Calculated properties

dissociative electron attachment to gas-phase ZnCl(OAc) forming OAc⁻ and ZnCl; r2SCAN-D4//ωB97X-D3(BJ) (remark: not checked against measurements); thermochemical threshold at 0 K: 1.15 eV
the gas-phase dissociative ionization e⁻ + GeCl3(SMe) → GeCl3 + SMe⁺ + 2 e⁻; r2SCAN-D4//ωB97X-D3(BJ) (remark: not checked against measurements); thermochemical threshold at 0 K: 11.96 eV
the gas-phase dissociative electron attachment e⁻ + SiH3(OiPr) → SiH3⁻ + OiPr; ωB97M-V//ωB97X-D3(BJ) (remark: not checked against measurements); thermochemical threshold at 0 K: 3.31 eV
FeH(CO) + H⁺ + 2e⁻ channel in the electron ionization of gas-phase FeH2(CO); r2SCAN-D4//ωB97X-D3(BJ) (remark: not checked against measurements; a ground state's spin is unsure); thermochemical threshold at 0 K: 15.20 eV
gas-phase ion-pair dissociation e⁻ + BCl(NH2) → B(NH2)⁺ + Cl⁻ + e⁻; PBE0-D3(BJ)//ωB97X-D3(BJ) (remark: not checked against measurements); thermochemical threshold at 0 K: 9.28 eV
process NiBr(g) + e⁻ → Ni(g) + Br⁺(g) + 2e⁻; PBE0-D3(BJ)//ωB97X-D3(BJ) (remark: not checked against measurements; includes a large, rough spin-orbit shift); thermochemical threshold at 0 K: 15.06 eV
the gas-phase dissociative electron attachment e⁻ + Si3Cl8 → SiCl3SiCl2SiCl2⁻ + Cl, parent molecule: octachlorotrisilane; r2SCAN-D4//ωB97X-D3(BJ) (remark: not checked against measurements); thermochemical threshold at 0 K: 1.41 eV
gas-phase ion-pair dissociation e⁻ + NOI → NI⁺ + O⁻ + e⁻; r2SCAN-D4//ωB97X-D3(BJ) (remark: not checked against measurements); thermochemical threshold at 0 K: 13.98 eV
the gas-phase ion-pair formation e⁻ + InMe(NCO) → InMe⁺ + NCO⁻ + e⁻; CCSD(T)//ωB97X-D3(BJ) (remark: not checked against measurements); thermochemical threshold at 0 K: 6.41 eV
gas-phase dissociative ionization e⁻ + HfF4(NCMe) → HfF3(NCMe)⁺ + F + 2 e⁻, NCMe: acetonitrile; ωB97M-V//ωB97X-D3(BJ) (remark: not checked against measurements); thermochemical threshold at 0 K: 12.37 eV
process MnH(g) + e⁻ → Mn(g) + H⁺(g) + 2e⁻; CCSD(T)//ωB97X-D3(BJ) (remark: not checked against measurements; a ground state's spin is unsure); thermochemical threshold at 0 K: 15.17 eV
the gas-phase ion-pair formation e⁻ + PdCl → Pd⁺ + Cl⁻ + e⁻; B2GP-PLYP-D3(BJ)//ωB97X-D3(BJ) (remark: not checked against measurements); thermochemical threshold at 0 K: 7.57 eV